Simulation summary

Formula & Symmetry & Case & Method & Remark & Highest zone-center phonon frequency [cm⁻¹] \\
\hline
AgCoO2 & #166 & [0001]–[11-20] shear strain: +4.5% & r²SCAN & without LO-TO splitting & 663 \\
SnNbS2Se2 & P3m1 & - & optB88-vdW & without LO-TO splitting & 328 \\
NaH6SO6F & R3 & - & SevenNet-0 (machine-learned potential) & without LO-TO splitting & 3462 \\
alpha-SnO & - & (001) biaxial strain, ε = -3% & LDA & without LO-TO splitting & 523 \\